Simulation summary

SOGGA11 run on BaSiN2 (I-42d, No. 122) (remark: without LO-TO splitting) finished: highest phonon wavenumber at q = 0 (without LO–TO splitting) = 1001 cm-1
SOGGA run on In4Sb3Bi (Amm2, No. 38) (remark: without LO-TO splitting) finished: highest phonon wavenumber at q = 0 (without LO–TO splitting) = 172 cm-1
DFT-PBEsol run on GeSi7 (Cm, No. 8), -1.6% (001) biaxial strain (remark: without LO-TO splitting) finished: highest phonon wavenumber at q = 0 (without LO–TO splitting) = 515 cm-1
DFT-r2SCAN run on Zr2CuAs4 (P-4m2, No. 115), -1.5% (001) biaxial strain (remark: without LO-TO splitting) finished: highest phonon wavenumber at q = 0 (without LO–TO splitting) = 233 cm-1
r2SCAN+D3(BJ) run on HgGaBr4 (P-1, No. 2), external pressure of 1.5 GPa (remark: without LO-TO splitting) finished: highest phonon wavenumber at q = 0 (without LO–TO splitting) = 298 cm-1
DFT-r2SCAN run on CsZn4BiAs2 (P4/mmm, No. 123), under uniaxial strain of +2% in the [001] direction, other dimensions fixed (remark: without LO-TO splitting) finished: highest phonon wavenumber at q = 0 (without LO–TO splitting) = 213 cm-1
SevenNet-0 (machine-learned potential) run on LaAgSi2 (Cmcm, No. 63) (remark: without LO-TO splitting) finished: highest phonon wavenumber at q = 0 (without LO–TO splitting) = 378 cm-1
DFT-PBEsol run on LaPd5P (P4/mmm, No. 123) (remark: without LO-TO splitting) finished: highest phonon wavenumber at q = 0 (without LO–TO splitting) = 299 cm-1
SevenNet-l3i5 (machine-learned potential) run on InAuCu2Sn8 (I4/mmm, No. 139) (remark: without LO-TO splitting) finished: highest phonon wavenumber at q = 0 (without LO–TO splitting) = 129 cm-1
DFT-HSE06 run on B2PAs (P-4m2, No. 115), -1.5% (100) biaxial strain (remark: without LO-TO splitting) finished: highest phonon wavenumber at q = 0 (without LO–TO splitting) = 815 cm-1
DFT-PBEsol run on TiAu2Al (Fm-3m, No. 225) (remark: without LO-TO splitting) finished: highest phonon wavenumber at q = 0 (without LO–TO splitting) = 226 cm-1
DFT-PBEsol run on Mg2HfO4 (C2/m, No. 12), -2.25% (100) biaxial strain (remark: without LO-TO splitting) finished: highest phonon wavenumber at q = 0 (without LO–TO splitting) = 739 cm-1
DFT-r2SCAN run on Ba2As (Fm-3m, No. 225) (remark: without LO-TO splitting) finished: highest phonon wavenumber at q = 0 (without LO–TO splitting) = 125 cm-1
DFT-HSE06 run on Pd3CuNi2In6 (R-3, No. 148) (remark: without LO-TO splitting) finished: highest phonon wavenumber at q = 0 (without LO–TO splitting) = 210 cm-1
DFT-r2SCAN run on SrPtCuZn (R3m, No. 160), ε_[1-100] = +0.8%, uniaxial (remark: without LO-TO splitting) finished: highest phonon wavenumber at q = 0 (without LO–TO splitting) = 222 cm-1
SevenNet-l3i5 (machine-learned potential) run on SrPtGa (P63/mmc, No. 194) (remark: without LO-TO splitting) finished: highest phonon wavenumber at q = 0 (without LO–TO splitting) = 184 cm-1